DFT results

Compound  Case  Theory  Remark  Result
gas-phase ligand exchange Mo(CH2CHCH2)Cp(CO)2 + Si2H6 → MoHCp(CO)2 + CH2CHCH2SiH2SiH3  -  ωB97X-D3(BJ)  -  Mo–C bond distance (reacting bond, first reactant) 2.20 angstrom; Mo–C Mayer bond order in the first reactant (reacting bond) 1.98; Hirshfeld charge of Mo in the first reactant 0.38 e; length of the silicon–hydrogen bond that reacts in the second reactant 1.49 angstrom; BO_Mayer(Si–H) of the reacting bond in reactant 2 0.95; Hirshfeld atomic charge of Si at the reaction center in reactant 2 0.2 e
gaseous Mo(C6H6)⁻  doublet, anion of: (benzene)molybdenum  ωB97X-D3(BJ)  -  center-to-ligand Mo-C separation 2.173 angstrom
gaseous Mo(CO)2(PH3)⁺  doublet, cation of: dicarbonyl(phosphine)molybdenum  ωB97X-D3(BJ)  a ground state's spin is unsure  center-to-ligand Mo-C separation 1.945 angstrom; internuclear separation R(Mo–P) 2.400 angstrom; carbon–molybdenum–carbon angle 80 °; ∠C–Mo–P 88 °
the gas-phase reaction Mo(MeCp)(CO)2(NO) + SiH(NH2)3 → MoH(CO)2(NO) + Si(NH2)3(cyclo[C(CH3)CHCHCHCH])  second reactant: a molecular model of a hydride on nitride; surface modeled: silicon nitride  ωB97X-D3(BJ)  -  Mo–C bond distance (reacting bond, first reactant) 2.33 angstrom; Mo–C Mayer bond order in the first reactant (reacting bond) 1.75; Hirshfeld charge of Mo in the first reactant 0.35 e; length of the silicon–hydrogen bond that reacts in the second reactant 1.49 angstrom; BO_Mayer(Si–H) of the reacting bond in reactant 2 0.95; Hirshfeld charge of the silicon atom in the second reactant 0.42 e
gas-phase ligand exchange Mo(CH2CHCH2)Cp(CO)2 + BH3 → MoHCp(CO)2 + BH2CH2CHCH2  -  ωB97X-D3(BJ)  -  Mo–C bond distance (reacting bond, first reactant) 2.20 angstrom; Mo–C Mayer bond order in the first reactant (reacting bond) 1.98; Hirshfeld charge of Mo in the first reactant 0.38 e; length of the boron–hydrogen bond that reacts in the second reactant 1.20 angstrom; BO_Mayer(B–H) of the reacting bond in reactant 2 0.98; Hirshfeld charge of the boron atom in the second reactant 0.18 e
gas-phase ligand exchange Mo(CH2CHCH2)Cp(CO)2 + Al(CH3)3 → Mo(CH2CHCH2)(CH3)(CO)2 + Al(CH3)2Cp  -  ωB97X-D3(BJ)  -  length of the new molybdenum–carbon bond in the first reaction product 2.10 angstrom; Mayer bond order (MBO) of the newly formed Mo–C bond in the first product 1.00; net atomic charge of Mo in the first product by Hirshfeld partitioning 0.50 e; Al–C internuclear separation for the new bond in the second-listed product 2.26 angstrom; BO_Mayer(Al–C) of the new bond in product 2 1.88; net charge on Al in the second product from Hirshfeld population analysis 0.50 e
the product complex of the gas-phase ligand exchange Mo(CH2CHCH2)Cp(CO)2 + Si2H6 → MoHCp(CO)2 + CH2CHCH2SiH2SiH3  singlet  ωB97X-D3(BJ)  -  d(Mo–C) for the bond broken by the reaction 3.74 angstrom; Mayer bond order (MBO) of the Mo–C bond cleaved during the reaction 0.00; d(Si–H) for the bond broken by the reaction 1.89 angstrom; Mayer bond order (MBO) of the Si–H bond cleaved during the reaction 0.26; Mo-H internuclear distance for the bond formed in going from reactants to products 1.72 angstrom; MBO(Mo–H) for the bond formed during the reaction 0.57
gaseous MoMeF4⁺  singlet, cation of: tetrafluoro(methyl)molybdenum  ωB97X-D3(BJ)  a ground state's spin is unsure  internuclear separation R(Mo–C) 2.070 angstrom; shortest central atom–ligand distance d(Mo–F) 1.770 angstrom; longest Mo(center)–F(ligand) distance 1.794 angstrom; minimum bond angle θ(C–Mo–F) 82 °; largest C–Mo–F bond angle 117 °; minimum F-Mo-F angle 92 °